| formula | space group | functional | remark | result |
|---|---|---|---|---|
| rhombohedral Mg4RbP3 | R-3m, No. 166 | DFT-PBEsol | - | electron effective mass m* 0.35 m_e |
| monoclinic FeMn5Co6 | C2/m, No. 12 | hybrid DFT (HSE06) | doubtful: it relaxed to a cell whose proportions differ from the given one's by over 8% | heat of formation -0.14 eV atom⁻¹ |
| trigonal Hf3S5Te | P31m, No. 157 | r2SCAN+D3(BJ) | - | reciprocal of the direction-averaged inverse hole effective mass 0.459 m_e; modulus of rigidity (Hill average) 23.09 GPa; Young's modulus (Voigt–Reuss–Hill average) 56.04 GPa; elastic stiffness coefficient c11 133.8 GPa; elastic stiffness coefficient c12 25.02 GPa |
| trigonal Al2In4PSb5 | P3m1, No. 156 | PBEsol0 | - | calculated lowest direct bandgap 0.587 eV |